compound & symmetry & case & functional & remark & luminescence band width at 0 K for capture of an electron by the defect with charge +2 [eV] & photoluminescence linewidth at 0 K for recombination of a valence-band hole with the defect in charge state +1 [eV] \\
\hline
4H-silicon carbide & P6_3mc & pair made of F at an interstitial site and substitutional Cl on the C site (F_i–Cl_C), C(k) site, total magnetization 0 μ_B (q = +2) and 1 μ_B (q = +1) & DD-r²SCAN & such values missed their lab check & 0.29 & 0.47 \\